Q: What does RPBE on r2SCAN geometries give for amorphous Ni$_{50}$Ta$_{50}$ with one added Y atom (largest interstitial voids as initial sites, relaxed, arithmetic mean over sites) (remark: the same calculation in r2SCAN missed its lab check; a learned potential made the glass; other atoms move most in some hops; single hops understate the barrier to diffusion)?
A: The barrier of the easiest single hop is 1.79 eV.

Task: estimate the RPBE on r2SCAN geometries result for amorphous W$_{64}$B$_{20}$N$_{16}$ with one added Ta atom (largest interstitial voids as initial sites, relaxed, arithmetic mean over sites) (remark: the same calculation in r2SCAN missed its lab check; a learned potential made the glass; other atoms move most in some hops; single hops understate the barrier to diffusion).
Answer: barrier of the easiest single hop 2.16 eV and solution energy at the easiest hop's saddle (against bulk Ta) 2.61 eV

Q: What does PBEsol on r2SCAN geometries give for amorphous MoN with one added Re atom (largest interstitial voids as initial sites, relaxed, arithmetic mean over sites) (remark: the same calculation in r2SCAN missed its lab check; a learned potential made the glass; the glass settled further at some sites; single hops understate the barrier to diffusion)?
A: The barrier of the easiest single hop is 1.31 eV and the solution energy at the easiest hop's saddle (against bulk Re) is 2.05 eV.

Q: What does PBEsol on r2SCAN geometries give for amorphous Ru$_{72}$B$_{28}$ with one added Pd atom (largest interstitial voids as initial sites, relaxed, arithmetic mean over sites) (remark: the same calculation in r2SCAN missed its lab check; a learned potential made the glass; single hops understate the barrier to diffusion)?
A: The barrier of the easiest single hop is 1.96 eV.

Q: What does DFT-r2SCAN give for amorphous TiB$_2$ with one added Pt atom (largest interstitial voids as initial sites, relaxed, arithmetic mean over sites) (remark: this method missed its lab check; a learned potential made the glass; the glass settled further at some sites; single hops understate the barrier to diffusion)?
A: The barrier of the easiest single hop is 2.04 eV.

Q: What does RPBE on r2SCAN geometries give for amorphous Ru$_{50}$Zr$_{50}$ with one added Na atom (largest interstitial voids as initial sites, relaxed, arithmetic mean over sites) (remark: the same calculation in r2SCAN missed its lab check; a learned potential made the glass; single hops understate the barrier to diffusion)?
A: The barrier of the easiest single hop is 1.38 eV.

Q: What does PBEsol on r2SCAN geometries give for amorphous W$_{64}$B$_{20}$N$_{16}$ with one added Si atom (largest interstitial voids as initial sites, relaxed, arithmetic mean over sites) (remark: the same calculation in r2SCAN missed its lab check; a learned potential made the glass; a lower path may be missing; single hops understate the barrier to diffusion)?
A: The barrier of the easiest single hop is 1.70 eV and the solution energy at the easiest hop's saddle (against bulk Si) is 1.40 eV.

Q: What does DFT-r2SCAN give for amorphous TaC with one added Hf atom (largest interstitial voids as initial sites, relaxed, arithmetic mean over sites) (remark: this method missed its lab check; a learned potential made the glass; the glass settled further at some sites; single hops understate the barrier to diffusion)?
A: The barrier of the easiest single hop is 2.05 eV and the solution energy at the easiest hop's saddle (against bulk Hf) is 0.16 eV.

Task: estimate the RPBE on r2SCAN geometries result for an extra Ag atom in amorphous W50Si20N30 (relaxed from the largest voids, mean over sites) (remark: the same calculation in r2SCAN missed its lab check; a learned potential made the glass; the glass settled further at some sites; other atoms move most in some hops; some hops don't start from their lowest state; single hops understate the barrier to diffusion).
Answer: barrier of the easiest single hop 1.65 eV and solution energy at the easiest hop's saddle (against bulk Ag) 3.35 eV

Q: What does PBEsol on r2SCAN geometries give for amorphous Ni$_{55}$W$_{45}$ with one added Ta atom (largest interstitial voids as initial sites, relaxed, arithmetic mean over sites) (remark: the same calculation in r2SCAN missed its lab check; a learned potential made the glass; single hops understate the barrier to diffusion)?
A: The barrier of the easiest single hop is 2.54 eV.

Task: estimate the RPBE on r2SCAN geometries result for amorphous Ru$_{80}$P$_{20}$ with one added Hf atom (largest interstitial voids as initial sites, relaxed, arithmetic mean over sites) (remark: the same calculation in r2SCAN missed its lab check; a learned potential made the glass; other atoms move most in some hops; single hops understate the barrier to diffusion).
Answer: barrier of the easiest single hop 1.84 eV

Q: What does DFT-r2SCAN give for an extra Sn atom in amorphous TiB2 (relaxed from the largest voids, mean over sites) (remark: this method missed its lab check; a learned potential made the glass; the glass settled further at some sites; single hops understate the barrier to diffusion)?
A: The barrier of the easiest single hop is 3.11 eV.

Q: What does DFT-r2SCAN give for amorphous Ta$_4$N with one added Sn atom (largest interstitial voids as initial sites, relaxed, arithmetic mean over sites) (remark: this method missed its lab check; a learned potential made the glass; single hops understate the barrier to diffusion)?
A: The barrier of the easiest single hop is 2.29 eV and the solution energy at the easiest hop's saddle (against bulk Sn) is 2.34 eV.

Q: What does DFT-r2SCAN give for an extra Ga atom in amorphous Ta75Si25 (relaxed from the largest voids, mean over sites) (remark: this method missed its lab check; a learned potential made the glass; some hops don't start from their lowest state; some hops end in hardly any well; single hops understate the barrier to diffusion)?
A: The barrier of the easiest single hop is 0.80 eV and the solution energy at the easiest hop's saddle (against bulk Ga) is 1.69 eV.

Q: What does RPBE on r2SCAN geometries give for amorphous MoN with one added Hf atom (largest interstitial voids as initial sites, relaxed, arithmetic mean over sites) (remark: the same calculation in r2SCAN missed its lab check; a learned potential made the glass; single hops understate the barrier to diffusion)?
A: The barrier of the easiest single hop is 1.52 eV and the solution energy at the easiest hop's saddle (against bulk Hf) is -0.12 eV.

Q: What does DFT-r2SCAN give for an extra Y atom in amorphous Ru80P20 (relaxed from the largest voids, mean over sites) (remark: this method missed its lab check; a learned potential made the glass; some hops end in hardly any well; single hops understate the barrier to diffusion)?
A: The barrier of the easiest single hop is 1.99 eV.

Q: What does PBEsol on r2SCAN geometries give for amorphous Pd$_{80}$Si$_{20}$ with one added Bi atom (largest interstitial voids as initial sites, relaxed, arithmetic mean over sites) (remark: the same calculation in r2SCAN missed its lab check; a learned potential made the glass; single hops understate the barrier to diffusion)?
A: The barrier of the easiest single hop is 0.89 eV.

Q: What does RPBE on r2SCAN geometries give for amorphous TaB$_2$ with one added Ga atom (largest interstitial voids as initial sites, relaxed, arithmetic mean over sites) (remark: the same calculation in r2SCAN missed its lab check; a learned potential made the glass; other atoms move most in some hops; single hops understate the barrier to diffusion)?
A: The barrier of the easiest single hop is 2.28 eV.

Task: estimate the RPBE on r2SCAN geometries result for amorphous TiN with one added Sb atom (largest interstitial voids as initial sites, relaxed, arithmetic mean over sites) (remark: the same calculation in r2SCAN missed its lab check; a learned potential made the glass; other atoms move most in some hops; some hops don't start from their lowest state; the glass settled further at some sites; single hops understate the barrier to diffusion).
Answer: barrier of the easiest single hop 1.68 eV

Task: estimate the RPBE on r2SCAN geometries result for amorphous Ru$_{70}$Ta$_{30}$ with one added V atom (largest interstitial voids as initial sites, relaxed, arithmetic mean over sites) (remark: the same calculation in r2SCAN missed its lab check; a learned potential made the glass; some hops end in hardly any well; single hops understate the barrier to diffusion).
Answer: barrier of the easiest single hop 1.49 eV

Q: What does DFT-r2SCAN give for amorphous NbN with one added K atom (largest interstitial voids as initial sites, relaxed, arithmetic mean over sites) (remark: this method missed its lab check; a learned potential made the glass; some hops end in hardly any well; the glass settled further at some sites; single hops understate the barrier to diffusion)?
A: The barrier of the easiest single hop is 3.65 eV and the solution energy at the easiest hop's saddle (against bulk K) is 5.82 eV.

Q: What does RPBE on r2SCAN geometries give for amorphous Ru$_{70}$Ta$_{30}$ with one added Au atom (largest interstitial voids as initial sites, relaxed, arithmetic mean over sites) (remark: the same calculation in r2SCAN missed its lab check; a learned potential made the glass; single hops understate the barrier to diffusion)?
A: The barrier of the easiest single hop is 1.83 eV.

Task: estimate the PBEsol on r2SCAN geometries result for an extra Ga atom in amorphous Ru80P20 (relaxed from the largest voids, mean over sites) (remark: the same calculation in r2SCAN missed its lab check; a learned potential made the glass; single hops understate the barrier to diffusion).
Answer: barrier of the easiest single hop 1.11 eV

Q: What does PBEsol on r2SCAN geometries give for amorphous Ti$_{47}$N$_{33}$O$_{20}$ with one added Be atom (largest interstitial voids as initial sites, relaxed, arithmetic mean over sites) (remark: the same calculation in r2SCAN missed its lab check; a learned potential made the glass; the glass settled further at some sites; single hops understate the barrier to diffusion)?
A: The barrier of the easiest single hop is 0.92 eV and the solution energy at the easiest hop's saddle (against bulk Be) is 0.57 eV.

Q: What does RPBE on r2SCAN geometries give for an extra Zn atom in amorphous W64B20N16 (relaxed from the largest voids, mean over sites) (remark: the same calculation in r2SCAN missed its lab check; a learned potential made the glass; single hops understate the barrier to diffusion)?
A: The barrier of the easiest single hop is 1.93 eV and the solution energy at the easiest hop's saddle (against bulk Zn) is 3.16 eV.

Q: What does PBEsol on r2SCAN geometries give for amorphous Ti$_{35}$Al$_{15}$N$_{50}$ with one added Ga atom (largest interstitial voids as initial sites, relaxed, arithmetic mean over sites) (remark: the same calculation in r2SCAN missed its lab check; a learned potential made the glass; single hops understate the barrier to diffusion)?
A: The barrier of the easiest single hop is 1.06 eV and the solution energy at the easiest hop's saddle (against bulk Ga) is 2.19 eV.

Q: What does PBEsol on r2SCAN geometries give for amorphous Ni$_{50}$Ta$_{50}$ with one added Au atom (largest interstitial voids as initial sites, relaxed, arithmetic mean over sites) (remark: the same calculation in r2SCAN missed its lab check; a learned potential made the glass; other atoms move most in some hops; single hops understate the barrier to diffusion)?
A: The barrier of the easiest single hop is 2.34 eV.

Q: What does RPBE on r2SCAN geometries give for amorphous Ru$_{72}$B$_{28}$ with one added Re atom (largest interstitial voids as initial sites, relaxed, arithmetic mean over sites) (remark: the same calculation in r2SCAN missed its lab check; a learned potential made the glass; single hops understate the barrier to diffusion)?
A: The barrier of the easiest single hop is 1.71 eV.

Task: estimate the DFT-r2SCAN result for amorphous Ta$_4$N with one added Bi atom (largest interstitial voids as initial sites, relaxed, arithmetic mean over sites) (remark: this method missed its lab check; a learned potential made the glass; single hops understate the barrier to diffusion).
Answer: barrier of the easiest single hop 2.51 eV and solution energy at the easiest hop's saddle (against bulk Bi) 3.62 eV

Task: estimate the RPBE on r2SCAN geometries result for amorphous Ni$_{50}$Ta$_{50}$ with one added Li atom (largest interstitial voids as initial sites, relaxed, arithmetic mean over sites) (remark: the same calculation in r2SCAN missed its lab check; a learned potential made the glass; single hops understate the barrier to diffusion).
Answer: barrier of the easiest single hop 1.11 eV

Task: estimate the PBEsol on r2SCAN geometries result for amorphous W$_{50}$Si$_{20}$N$_{30}$ with one added Ti atom (largest interstitial voids as initial sites, relaxed, arithmetic mean over sites) (remark: the same calculation in r2SCAN missed its lab check; a learned potential made the glass; other atoms move most in some hops; the glass settled further at some sites; single hops understate the barrier to diffusion).
Answer: barrier of the easiest single hop 1.80 eV and solution energy at the easiest hop's saddle (against bulk Ti) 0.23 eV

Task: estimate the PBEsol on r2SCAN geometries result for an extra La atom in amorphous W64B20N16 (relaxed from the largest voids, mean over sites) (remark: the same calculation in r2SCAN missed its lab check; a learned potential made the glass; some hops don't start from their lowest state; single hops understate the barrier to diffusion).
Answer: barrier of the easiest single hop 2.28 eV and solution energy at the easiest hop's saddle (against bulk La) 3.16 eV